Q: What does DFT (r2SCAN) give for an extra Cl atom in amorphous Ta2N (mean over cells, at the most stable site) (remark: a most stable site has a host atom moved to another place, and a lower one may have been missed; a learned potential made the glass)?
A: The distance from Cl to the nearest host atom is 2.45 Å and the coordination number of Cl is 5.3.